r2SCAN gives TaGeSi (I4mm) a net spin moment of 0.0 μB/atom.
r²SCAN+rVV10 predicts that Zn2TeS (Cm) has a net spin moment of 0.0 μB/atom.
r²SCAN+rVV10 gives GeS (Cmcm) a net spin moment of 0.0 μB/atom.
r²SCAN+rVV10 gives BaBi2 (I4/mmm) a net spin moment of 0.0 μB/atom.